First-principles data

Formula	Symmetry	Case	Method	Remark	Result
amorphous In-Ga-Zn-O (In:Ga:Zn = 4:1:1)	-	O atom (neighbours Zn at 1.98 Å (which has 4 O), In at 2.05 Å (6 O), In at 2.13 Å (5 O)), quenched structure 5, no defects, broadening of 1 eV, energy axis shifted so the ZnO peak matches experiment	LAK with a full core hole on r2SCAN geometries	not checked against measurements; a learned potential made the glass	peak absorption cross section at the oxygen K edge (1st peak out of 3) 0.85 Mb; O K-edge XAS intensity at the top of peak 2 of 3 (as a cross section) 0.77 Mb; oxygen K-edge X-ray absorption cross section at peak 3 of 3 0.44 Mb
amorphous In-Ga-Zn-O (In:Ga:Zn = 2:1:3)	-	O atom (bonded to 1 In, 2 Ga and 1 Zn; 2.47 Å from the defect) at interstitial H (charge +1; as a hydroxyl; nearest metals Zn at 2.4 Å, Ga at 2.4 Å, In at 2.4 Å, Zn at 2.6 Å and In at 2.7 Å)	HSE06 on r2SCAN geometries	such values missed their lab check; a learned potential made the glass; includes a lasting rearrangement of the glass	C_Q(¹⁷O) -3.49 MHz
the reaction W(C6H6)2* → W(C6H6)* + C6H6* on W(110)	-	-	rev-vdW-DF2	this method puts whole depositions too far uphill; an adsorbate's ring lies on the surface, and has nearly left its metal	energy of reaction with all species adsorbed separately -4.34 eV
HZO	#7	complex formed by nitrogen substituting for oxygen and silicon substituting for hafnium, polar orthorhombic phase, Hf and Zr in alternate (001) planes, charge 0, spin 1/2, on the O site with 2 Hf and 1 Zr at a mean 2.11 Å, about C1 symmetry, nucleus: Hf with 6 O at 2.10 to 2.22 Å and 1 N at 2.25 Å, 2.25 Å from the atom with the most spin	PBEsol on HSE06 geometries	this charge is never the stable one; the isotropic part lacks core polarization	A_iso(¹⁷⁷Hf) -16.3 MHz; axial part (A∥ − A_iso)/2 of the ¹⁷⁷Hf hyperfine tensor -0.45 MHz
(-111) surface of monoclinic HfO2, originally clean, then Br-substituted (O replaced by 2 Br, 5.3 per nm²)	-	recoil ejection of HfBr2 from the surface, HfBr2 given 12.2 eV along the outward surface normal as one unit, bound by 3 Hf-Br and 1 Hf-O bonds, Hf 2.07 Å beneath the top atom, 1.31 nm² cell, T = 0 K, one MD run, leaving fragment counted as the kicked atoms and any ligands that stayed on them, without those that detached	r2SCAN molecular dynamics	may be off, as the trajectory didn't conserve energy well	upward displacement of the departing fragment at t = 220.09 fs 3.51 Å; upward displacement of the departing fragment at t = 272.49 fs 4.01 Å; upward displacement of the departing fragment at t = 326.73 fs 4.50 Å
silicon	#227	Si_i at the core of the vacancy-type Frank partial dislocation, Burgers vector 1/3⟨111⟩, line along ⟨110⟩, fault plane (111), core structure: 5/7 ring, with every atom fourfold, one defect per 15.4 Å of line	dielectric-dependent r2SCAN hybrid on r2SCAN geometries	the same calculation in r2SCAN missed its lab check; may include the metastable core's own relaxation	dislocation binding energy with the Fermi level at the middle of the band gap, positive if attractive, defect charge +2 in the bulk and 0 at the dislocation core 2.93 eV
a single Ge adatom on bare α-quartz SiO2(0001), closed by siloxane bridges	-	-	DFT (PBEsol)	the same calculation in r2SCAN+rVV10 missed its lab check on barriers	hopping diffusion barrier E_hop along the lowest-barrier direction 0.194 eV; adatom migration barrier for hopping in the second most favorable direction 0.203 eV
beta-gallium(III) oxide	-	complex formed by lithium substituting for gallium and an oxygen vacancy, charge +1, spin 1/2, on the Ga site with 4 O at a mean 1.84 Å and the O site with 3 Ga at a mean 1.91 Å, about C1 symmetry, nucleus: O with 1 Li at 1.87 Å and 2 Ga at 1.89 to 2.03 Å, with the most spin	hybrid DFT (HSE06)	-	isotropic part of the ¹⁷O hyperfine tensor -56.4 MHz; uniaxial hyperfine constant b of the oxygen-17 nucleus (A∥ = a + 2b) -126 MHz; ¹⁷O nuclear quadrupole coupling e²Qq/h -12.5 MHz; quadrupole asymmetry parameter 0.51; Voronoi spin population of the atom 0.823 electrons; local s-channel spin population (PAW-sphere projection) 0.013 electrons
a-InGaZnO4	-	In atom (bonded to 5 O; to 6 O without the defect; 2.55 Å from the defect) at an O vacancy with one H 2.4 Å away (charge -1; as H on metal; the missing O was bonded to 3 In and 1 Ga; the metals nearest to the vacant site are Ga at 1.4 Å, In at 1.9 Å, In at 2.1 Å, In at 2.5 Å and Ga at 3.4 Å)	DFT (r2SCAN)	such values missed their lab check, which had only other elements; a learned potential made the glass; it may ionize in a larger cell; metals trap two of the electrons, and in HSE06 such forms are almost never as stable as charge +1; the sign means little, as η is near 1	¹¹⁵In quadrupolar coupling constant C_Q 156 MHz; η (EFG) 0.92
wurtzite gallium(III) nitride	#186	complex formed by magnesium substituting for gallium and a nitrogen vacancy, net magnetization 1 μB (q = +1), 0 μB (q = 0)	hybrid DFT (HSE06)	one charge is never the lowest (negative U); such barriers missed their lab check, and real ones can be far lower	classical activation energy for electron capture at charge +1, from the CC diagram 0.58 eV; E_b (Marcus), electron capture, q = +1 0.64 eV; hole capture barrier E_b (classical, CCD, initial charge state q = 0) 0.00 eV; Marcus barrier for valence-band hole capture by the 0 charge state 0.00 eV
gas-phase dissociative ionization e⁻ + SbCl2(NEt2) → SbCl2⁺ + NEt2 + 2 e⁻	-	-	PBE0-D3(BJ)//ωB97X-D3(BJ)	not checked against measurements	0 K thermochemical threshold energy 10.61 eV
SiO2/Ge(001) interface with a nearby oxygen vacancy	-	0.5 Å into the amorphous SiO2 from interface 1, total charge 0, reaction: Si-Ge + H2 → Si-H + H-Ge	HISS	one path at one site in one model; an end point may not be fully relaxed; may include a change elsewhere in the stack; not checked against measurements	energy of the final state with respect to the neutral site plus free H2 0.00 eV
bare monoclinic ZrO2(-111)	-	Si atom (bonded to H and 3 N, and to O of the surface) of intact adsorbed SiH(NMe2)3, coverage 0.75 per nm²	r2SCAN ΔSCF on r2SCAN+rVV10 geometries	not checked against measurements	Si 2p3/2 core-level shift relative to Si bonded to H and 3 N in gas-phase SiH(NMe2)3 -0.22 eV; initial-state part of the Si 2p3/2 shift (relative to Si bonded to H and 3 N in gaseous SiH(NMe2)3) 1.10 eV; final-state (screening) part of the Si 2p3/2 shift (relative to Si bonded to H and 3 N in gaseous SiH(NMe2)3) -1.32 eV
2H-aluminum nitride	-	complex formed by boron substituting for aluminum and the nitrogen self-interstitial, charge 0, spin 1/2, about Cs symmetry, nucleus: Al with 5 N at 1.86 to 2.28 Å, 2.28 Å from the atom with the most spin, mean of 2 alike	r2SCAN on HSE06 geometries	-	²⁷Al quadrupolar coupling constant 9.14 MHz; Voronoi spin population of the atom 0.017 electrons
Al4Sb3As	#215	bromine substituting for antimony, ordered alloy	hybrid DFT (HSE06)	-	nearest-neighbour Br–Al distance, charge state +2 2.82 Å; Br displacement from the ideal lattice site, charge state +2 0.01 Å; nearest-neighbour Br–Al distance, charge state 0 2.49 Å; Br displacement from the ideal lattice site, charge state 0 0.98 Å
the aqueous cleavage of the Sn-O bond of Sn(OH)3-OSn(OH)3 (a cluster model of SnO2) by HF2⁻	-	6 further explicit waters, etchant at 1 mol/L, a path on which the metal first binds the new group	ωB97M-V/SMD//B3LYP-D4	this method missed its lab check; includes the metal's uptake of water; the metal may hold too few waters; forms with a further bridge, which can be much lower, were left out	relative electronic energy of the pre-reactive complex (separated reactants set to zero) -203.9 kJ mol⁻¹; relative electronic energy of TS1 (Sn–F formation and H transfer, separated reactants set to zero) -151.7 kJ mol⁻¹; ΔE_elec of Int1 (incoming non-aqua ligand coordinated to the metal, bond not yet cleaved) relative to infinitely separated reactants -223.2 kJ mol⁻¹; second-transition-state electronic energy ΔE measured from the isolated reactants (Sn–F bond making) -179.7 kJ mol⁻¹; electronic energy, with respect to the isolated reactants, of the second intermediate with the bond unbroken and a new group other than H2O bound to the metal centre -249.2 kJ mol⁻¹; E_elec(TS3, H transfer) − ΣE_elec(isolated reactants) -182.3 kJ mol⁻¹
amorphous oxide of In and Ga in the atomic ratio 2:1	-	In atom (bonded to 6 O; 3.77 Å from the defect) at an O vacancy holding two H (charge +2; as one H on metal and a hydroxyl; the missing O was bonded to 1 In and 2 Ga; nearest metals Ga at 2.0 Å, Ga at 2.1 Å, In at 2.4 Å, In at 3.0 Å and Ga at 3.7 Å)	LAK on r2SCAN geometries	such values missed their lab check, which had only other elements; a learned potential made the glass	¹¹⁵In quadrupolar coupling constant C_Q 188 MHz
α-Al2O3(0001) fluorinated to 5.1 terminal F and 5.1 bridging F per nm²	-	etch step *AlF2 + HCl(g) → *AlF2-Cl + H (on 1 O) (HCl splitting its H-Cl bond), 1.37 nm² supercell	HSE06-D3(BJ)//r2SCAN+rVV10	-	calculated energy gap E_g of the thin slab with its surface states prior to the reaction 7.61 eV; slab HOMO energy vs. vacuum before the reaction step -11.19 eV; lowest unoccupied level of the slab relative to the vacuum level before reaction -3.59 eV; calculated gap between the highest occupied and lowest unoccupied levels of the thin slab at the TS, including surface states 7.33 eV; calculated HOMO–LUMO gap of the thin slab with the reaction products adsorbed, including surface states 7.04 eV
amorphous In-Ga-Zn-O (In:Ga:Zn = 3:2:1)	-	O atom (bonded to 2 In and 2 Ga; 3.63 Å from the defect) at interstitial H (charge -1; as a hydroxyl; nearest metals Ga at 2.4 Å, Ga at 2.5 Å, Zn at 2.5 Å, In at 2.7 Å and In at 2.7 Å)	DFT (r2SCAN)	not checked against measurements; a learned potential made the glass; it may ionize in a larger cell; metals trap two of the electrons, and in HSE06 such forms are almost never as stable as charge +1; without the cell's charged background, about 0.2 eV higher per unit of positive charge; with the core hole its sign may differ	O 1s XPS binding energy shift (initial-state approximation) referenced to the mean of all O sites in the defect-free film -0.14 eV; initial-state oxygen 1s core-electron binding energy minus that of the same atom without the defect 0.01 eV
pristine copper (111) substrate	-	S atom (bonded to 4 F, and to Cu of the surface) of intact adsorbed SF4, θ = 1.14 nm⁻²	RPBE ΔSCF on r2SCAN+rVV10 geometries	not checked against measurements	E_B(S 2p3/2) + Φ(adsorbate-free surface) − E_B(S 2p3/2 of S bonded to 4 F in gas-phase SF4) -4.71 eV
Nb_6 cluster on uncovered β-Si3N4(0001)	-	lowest-energy structure found, unreacted with the surface	rev-vdW-DF2	the same calculation in r2SCAN+rVV10 missed its lab check; an atom lies within the surface; the program warned about an electronic state; the surface is metastable, as it has a lower form	cluster binding energy per atom with respect to atoms in vacuum (> 0 if bound) 6.93 eV
cubic diamond (carbon)	-	strontium substitutional, charge state +1, 3 unpaired electrons, free-carrier scattering neglected, defect concentration 1 × 10²⁰ cm⁻³	PBEsol (partly with r2SCAN force constants) + T-matrix and Boltzmann transport	the same calculation in r2SCAN missed its lab check on dopants that give free carriers; leaves out scattering by the defect's spin or reorientation; from a small supercell, whose images affect the defect strongly	lattice contribution to the thermal conductivity at 200 K 534 W/m-K; lattice contribution to the thermal conductivity at 400 K 381 W/m-K; lattice contribution to the thermal conductivity at 600 K 349 W/m-K
hexagonal La2O3	P-3m1	Ge on La's site next to Si on La's site, charge +1, spin 1/2, about C1 symmetry, nucleus: Ge with 3 O at 1.80 to 1.87 Å, part of the defect and with the most spin	PBEsol on HSE06 geometries	this charge is never the stable one	e²qQ/h of ⁷³Ge -23.4 MHz; Voronoi spin population of the atom 0.439 electrons
the gas-phase dissociative electron attachment e⁻ + ZrCl3(O2CH) → ZrCl3 + O2CH⁻	-	-	CCSD(T)//ωB97X-D3(BJ)	not checked against measurements	0 K thermochemical threshold energy 1.88 eV
amorphous In-Ga-Zn-O (In:Ga:Zn = 1:1:2)	-	O atom (bonded to 2 Ga and 2 Zn at 1.91 to 2.05 Å), pristine, quenched model 7	LAK on r2SCAN geometries	such values missed their lab check; a learned potential made the glass	C_Q(¹⁷O) -1.11 MHz
an extra Be atom in amorphous MoN	-	relaxed from the largest voids, mean over sites	DFT (r2SCAN)	this method missed its lab check; a learned potential made the glass; an estimate, as the glass settled further at some sites; single hops understate the barrier to diffusion	solution energy at the saddle point of the lowest-barrier hop, relative to bulk Be 0.11 eV
iridium	#225	F-O pair (both atoms off-center substitutionals on Ir sites), supercell of 108 sites, F and O 4.32 Å apart on sites 4.72 Å apart, no host atom adjacent to both, 3 Ir around F, 3 Ir around O	RPBE on rescaled r2SCAN geometries	the same calculation in r2SCAN missed its lab check on indium's pairs in Cu and Ag; may include binding to the vacancies beside the guests; the interaction reaches far, so further shells and periodic images may matter	E_bind (> 0 attractive, < 0 repulsive) 0.135 eV
a Ga vacancy near the interface of pseudomorphic Al0.25Ga0.75N on GaN(0001)	-	1.0 Å into the GaN from interface 1, the Ga face, (0001), of GaN against Al0.25Ga0.75N, at a site bonded to 4 N	hybrid DFT (HSE06)	one site in one model; a broken-symmetry spin state; this method missed its lab check	effective correlation energy U_eff at charge state 0 0.68 eV
the gas-phase ligand exchange PtH2(CH3)Cp + BH3 → PtH3Cp + BH2CH3	-	-	transition-state theory with Eckart tunneling on ωB97M-V//ωB97X-D3(BJ)	not checked against measurements; a lower saddle may exist; part of the path wasn't followed, so the barrier may be higher	base-10 logarithm of the limiting high-pressure rate constant k_∞ in cm³ molecule⁻¹ s⁻¹ at 100 °C -23.0; base-10 logarithm of the limiting high-pressure rate constant k_∞ in cm³ molecule⁻¹ s⁻¹ at 200 °C -20.9; base-10 logarithm of the limiting high-pressure rate constant k_∞ in cm³ molecule⁻¹ s⁻¹ at 300 °C -19.5; base-10 logarithm of the limiting high-pressure rate constant k_∞ in cm³ molecule⁻¹ s⁻¹ at 400 °C -18.5
gaseous V(NEtMe)3	-	name: tris(ethylmethylamido)vanadium	binary-encounter-Bethe (BEB) theory on G0W0 levels//ωB97X-D3(BJ)	not checked against measurements	electron-impact TICS at 50 eV 38.4 Å²; electron-impact TICS at 70 eV 40.5 Å²; electron-impact TICS at 100 eV 39.3 Å²; electron-impact TICS at 200 eV 31.2 Å²; electron-impact TICS at 500 eV 18.3 Å²; electron-impact TICS at 1000 eV 11.1 Å²
reaction Co(acac)2(g) + 16 N2O(g) → Co(s) + 10 CO2(g) + 7 H2(g) + 16 N2(g)	-	acac: acetylacetonate	optB88-vdW//rev-vdW-DF2	this method missed its lab check, putting depositions too far uphill	E_elec(products) − E_elec(reactants) -36.20 eV; thermodynamic driving force as ΔG of reaction at 200 °C, each gas at 1 bar -48.75 eV; thermodynamic driving force as ΔG of reaction at 300 °C, each gas at 1 bar -50.93 eV; thermodynamic driving force as ΔG of reaction at 400 °C, each gas at 1 bar -53.16 eV
diffusion of the interstitial Al along the Σ13 (510)[001] symmetric tilt grain boundary in rock-salt TiN	-	-	DFT (r2SCAN)	not checked against measurements	defect formation energy at the boundary minus that of the same defect in bulk TiN -8.42 eV